{"compound": "F impurity in a Σ3 [1-10](112) symmetric tilt boundary of FCC Ir", "system": "with 1.38 solute atoms per square nanometre", "method": "GGA-PBEsol", "remark": "the same calculation in r2SCAN missed its lab check", "minimum segregation energy over all sites, relative to the most stable bulk Ir site (negative if bound) [eV]": -1.34}